Crystal	Case	Functional	Remark	Br 3d5/2 BE shift (after adding the work function of the surface without adsorbates, reference: Br attached to Si in SiBr₄ vapor) [eV]
pristine Co(0001)	Br atom (bonded to 3 Co of the surface; one of 3 alike) of reacted SiBr4 (split into BrSi (on Co) and 3 × Br (on Co)), adsorbate coverage of 1.19 per nm²	PBEsol ΔSCF on r2SCAN+rVV10 geometries	not checked against measurements; other products may be lower	-2.43